With HSE06, we obtain for K<sub>3</sub>RbCl<sub>8</sub>F<sub>4</sub> [I4/mmm] a volume of 25.9 Å³ per atom.
With EAM (force field), we obtain for ZrTiCo<sub>2</sub>Ni<sub>12</sub> [I4/mmm] a volume of 11.7 Å³ per atom.
With rMS-RPBEl, we obtain for Mg3Y2Au2 [Cmmm] a volume of 24.6 Å³ per atom.
With EAM (force field), we obtain for Ti<sub>6</sub>Co<sub>5</sub>Cu [Immm] a volume of 14.3 Å³ per atom.
With r²SCAN, we obtain for Co<sub>2</sub>NiAu<sub>6</sub>Ga<sub>6</sub> [R3] a volume of 16.5 Å³ per atom.
With MACE-MPA-0 (machine-learned potential), we obtain for HfTiMoNi [F-43m] a volume of 15.9 Å³ per atom.
With r²SCAN, we obtain for Rb<sub>3</sub>TaSe<sub>2</sub>Po<sub>2</sub> [Fmm2] a volume of 42.0 Å³ per atom.
Calculations on Y<sub>2</sub>GaAu [Amm2] with PBEsol yield a volume of 23.0 Å³ per atom.